At the r2SCAN-D4//ωB97X-D3(BJ) level, the gas-phase ion-pair formation e⁻ + AlHMeCl → AlMeCl⁺ + H⁻ + e⁻ (remark: not checked against measurements) shows a thermodynamic threshold (T = 0 K) of 9.78 eV.
At the a collision-limit estimate on CCSD(T)//PBE0-D3(BJ) level, the gas-phase reaction CoCp(CO)(N2) → CoCp(CO) + N2 (remark: not checked against measurements; a ground state's spin is unsure; a large T1 diagnostic) shows a log₁₀ of the upper-bound high-pressure-limit rate coefficient in s⁻¹ at 200 °C of 10.9, a log₁₀ of the upper-bound high-pressure-limit rate coefficient in s⁻¹ at 300 °C of 12.2 and a log₁₀ of the upper-bound high-pressure-limit rate coefficient in s⁻¹ at 400 °C of 13.0.
At the PBEsol on rescaled r2SCAN geometries level, an unsupported 2.95-nm-thick nanosheet with (110) faces, made of ruthenium monoaluminide [Pm-3m] (14 atomic planes, ordered array of 7.9 O adatoms per nm² on the upper surface) (remark: functionals differ widely on its moments) shows a DOS at E_F per conductor atom of 0.814 states/(eV atom).
At the rev-vdW-DF2//r2SCAN+rVV10 level, HfCl4 adsorbed on a full inhibitor layer of butanethiol (bound by BuSH + OH* → C4H9S* + H2O; 5.7 per nm²) on wurtzite CoO(0001) with 5.7 bridging OH per nm² (a model of cobalt's native oxide) (1.40 nm² cell) (remark: not checked against measurements; this method nearly closes the oxide's gap) shows an energy change on adsorption of the intact molecule (negative if bound) of -0.28 eV.